Ag3Li3Ga2 (P-6m2), on the lattice of Ag3Cu3Ga2 by rev-vdW-DF2 -> DOS within ~0.2 eV of EF 0.325 states/eV per atom